reaction Ti(CH3NCH2)(N(CH3)2)3* → Ti(N(CH3)2)3* + CH3NCH2* on Si-terminated C49-TiSi2(021) (axes a < c < b) / r²SCAN+rVV10//rev-vdW-DF2 (remark: this method puts whole depositions too far uphill) / reaction energy for separately adsorbed reactants and products -0.14 eV
Lu₇Te in Cmcm, relaxed using the r2SCAN functional, a the shortest axis and c the longest / LAK (remark: a lower, magnetic state may exist) / G/A (ballistic) across (001) 0.157 ×10¹⁵ S/m² / G/A (ballistic) across (100) 0.469 ×10¹⁵ S/m² / G/A (ballistic) across (010) 0.142 ×10¹⁵ S/m² / G/A (ballistic) across (110) 0.451 ×10¹⁵ S/m² / G/A (ballistic) across (101) 0.461 ×10¹⁵ S/m² / G/A (ballistic) across (011) 0.153 ×10¹⁵ S/m²
hydroxylated hexagonal La₂O₃(0001) surface at a coverage of 10.0 OH nm⁻², O atom (in ClMoO2; bonded to Mo) of the adsorbed product of the step O-H* + MoO2Cl2 → O-MoO2Cl* + HCl, areal coverage of 0.83 per square nanometer / PBEsol ΔSCF on r²SCAN+rVV10 geometries (remark: its lab check passed, but had no case like this; one of several forms of this termination; the surface is metastable, as it has a lower form; the product may have lower forms; a little less sure, as it converged slowly) / O 1s core-level binding energy (CLBE, from the surface's pre-adsorption vacuum level, aligned to one measured peak) 534.59 eV
clean m-ZrO₂(1̄11), etch step *ZrBr + HBr(g) → *ZrBr-Br + H (on 1 O) (HBr splitting its H-Br bond; once the site has reacted with 1 HBr), surface unit cell of 1.33 nm² / rev-vdW-DF2//r²SCAN+rVV10 (remark: not checked against measurements; other bonds change too; the product isn't quite the equation's) / reaction energy from the separated reactants to the product -0.91 eV